| formula | space group | case | method | remark | result |
|---|---|---|---|---|---|
| h-BN | P63/mmc | interstitial H, at the measured lattice, charge 0, spin 1/2, about C3v symmetry, nucleus: N with 3 B at 1.44 to 1.48 Å, 2.13 Å from the atom with the most spin, mean of 3 alike | DD-PBE0 on HSE06 geometries | this charge is never the stable one | isotropic ¹⁴N hyperfine coupling a 13.3 MHz; axial ¹⁴N hyperfine coupling b (A∥ = a + 2b) 6.33 MHz; quadrupole coupling eQVzz/h of ¹⁴N 0.56 MHz; net spin on the atom (in its Voronoi cell) 0.113 electrons |
| GaN | P6$_3$mc | wurtzite structure, in biaxial tension in (11-20), equal strains in the plane, free along its normal | r²SCAN | - | mean in-plane true stress (at 0.8% biaxial strain) 3.17 GPa; mean in-plane true stress (at 2% biaxial strain) 7.87 GPa; mean in-plane true stress (at 4% biaxial strain) 15.0 GPa; mean in-plane true stress (at 6% biaxial strain) 21.2 GPa; mean in-plane true stress (at 8% biaxial strain) 26.4 GPa; mean in-plane true stress (at 10% biaxial strain) 30.3 GPa |
| clean C54 TiSi$_2$(001) surface | - | N atom (bonded to 2 H, and to Si and Ti of the surface) of intact adsorbed NH2, coverage 0.64 per nm² | r2SCAN on r2SCAN+rVV10 geometries | the thin slab distorts; the surface is metastable, as it has a lower form | Bader charge of N (ground state) -1.61 e; Bader charge of N (with the core hole, counting its charge) -1.47 e; adsorbate's gain of Bader electrons with the core hole (which overstates the charge transfer) 0.40 |
| silanol-terminated SiO$_2$ (α-cristobalite, (101) face) with 4.9 single ≡Si–OH sites per nm² | - | N atom (in C9H23HfN2O; bonded to 2 C and Hf; one of 2 alike) of the adsorbed product of the step O-Hf(NEtMe)3* + iPrOH → O-Hf(NEtMe)2(OiPr)* + HNEtMe (earlier: Hf(NEtMe)4 binds at O-H and loses NEtMe as HNEtMe), coverage 0.61 per nm² | r2SCAN on r2SCAN+rVV10 geometries | the product may have lower forms | Bader charge of N (ground state) -1.29 e; Bader charge of N (with the core hole, counting its charge) -1.20 e; adsorbate's gain of Bader electrons with the core hole (which overstates the charge transfer) 0.11; range of the initial-state N 1s shifts over the like atoms (highest less lowest) 0.22 eV |
| bare (110)-oriented surface of rutile-structured TiO$_2$ | - | Cl atom (in Cl3Hf; bonded to Hf, and to Ti of the surface; one of 2 alike) of the adsorbed product of the step HfCl4 → HfCl3* + Cl*, coverage 0.87 per nm² | r2SCAN on r2SCAN+rVV10 geometries | the product may have lower forms | Bader charge of Cl (ground state) -0.64 e; Bader charge of Cl (with the core hole, counting its charge) 0.05 e; adsorbate's gain of Bader electrons with the core hole (which overstates the charge transfer) 0.23; range of the initial-state Cl 2p3/2 shifts over the like atoms (highest less lowest) 0.06 eV |
| a-GaZnO (Ga:Zn = 1:1) | - | Zn atom (bonded to 4 O; 3.38 Å from the defect) at an O vacancy (charge +2; the missing O was bonded to 2 Ga and 1 Zn; nearest metals Ga at 1.9 Å, Ga at 2.0 Å, Zn at 2.2 Å, Zn at 3.1 Å and Ga at 3.2 Å) | HSE06 on r2SCAN geometries | such values missed their lab check; a learned potential made the glass | quadrupole coupling C_Q of ⁶⁷Zn -18.3 MHz |
| low-density a-InGaZnO$_4$ (ρ = 5.24 g/cm³) | - | O atom (bonded to 2 In and 2 Zn; 3.36 Å from the defect) at an O vacancy holding one H (charge +1; as H on metal; the missing O was bonded to 1 In, 1 Ga and 1 Zn; nearest metals Ga at 1.6 Å, Zn at 2.1 Å, In at 2.5 Å, Zn at 3.0 Å and In at 3.6 Å) | LAK on r2SCAN geometries | such values missed their lab check; a learned potential made the glass | quadrupole coupling C_Q of ¹⁷O -3.00 MHz |
| gas-phase reaction MoF(OH)4 → MoF(OH)3 + OH | - | - | a collision-limit estimate on CCSD(T)//PBE0-D3(BJ) | not checked against measurements | log10 of an upper bound on the high-pressure rate constant in s⁻¹ (200 °C) -19.4; log10 of an upper bound on the high-pressure rate constant in s⁻¹ (300 °C) -12.9; log10 of an upper bound on the high-pressure rate constant in s⁻¹ (400 °C) -8.3 |
| F at the (11-21)[1-100] symmetric tilt grain boundary in hcp Ru | - | substituting for Ru, 2.39 solute atoms per nm² | r2SCAN + Landauer transport | this method missed its lab check on pure metals' clean boundaries; the solute changed the boundary's structure | specific resistance added to the clean boundary's 0.211 fΩ m²; specific resistance 0.606 fΩ m²; mean electron reflection probability 48.7 %; Landauer conductance per area 0.8035 ×10¹⁵ S/m² |
| La,F-codoped t-ZrO$_2$ (P42/nmc) with 6.25% La on the cation sublattice and 3.12% F on the anion sublattice | - | stress-free, one quasi-random Zr30La2O62F2 cell | r2SCAN+rVV10 | this method missed its lab check | mean static permittivity (at fixed strain) 47.7; lowest principal static permittivity (at fixed strain) 20.1; middle principal static permittivity (at fixed strain) 58.3; highest principal static permittivity (at fixed strain) 64.8 |
| Mo(110) (clean surface) | - | reaction MoCl5 → MoCl4* + Cl* at a full inhibitor layer of pivalic acid (bound by tBuCOOH → C5H9O* + O* + ½ H2; 2.6 per nm²), 1.54 nm² cell | rev-vdW-DF2//r2SCAN+rVV10 | not checked against measurements; other bonds change too; the inhibitors move aside, over an unknown barrier | reaction energy (from the separated reactants to the adsorbed products) -1.60 eV |
| Ca$_2$Rh$_5$B$_4$ | Fmmm | r2SCAN structure, axes a < b < c | r2SCAN + spin-orbit coupling + Boltzmann transport with a constant mean free path | the same calculation in r2SCAN missed its lab check | ordinary weak-field Hall coefficient at 295 K (negative if electron-like) (field along a) 1.58 ×10⁻¹⁰ m³/C; ordinary weak-field Hall coefficient at 295 K (negative if electron-like) (field along b) 6.42 ×10⁻¹⁰ m³/C; ordinary weak-field Hall coefficient at 295 K (negative if electron-like) (field along c) 5.70 ×10⁻¹⁰ m³/C; ordinary weak-field Hall coefficient at 295 K (negative if electron-like) (averaged over directions) 4.57 ×10⁻¹⁰ m³/C |